With HSE06, we obtain for AsCsZn (space group No. 194) a calculated energy band gap of 1.02 eV.